Computed values

Crystal & Symmetry & Case & Theory & Lattice constant a [Å] & Lattice constant c [Å] & Density [g/cm³] & Mean distance to the nearest neighbour [Å] & Shortest distance from Pd to its first shell of neighbours [Å] & Longest distance from Pd to its first shell of neighbours [Å] \\
\hline
Co$_{2}$Pd & P$\bar{3}$m1 & uniaxial strain ∥ [0001]: -1.5% & DFT (PBE) & 2.639 & 6.207 & 9.948 & 2.487 & 2.639 & 2.651 \\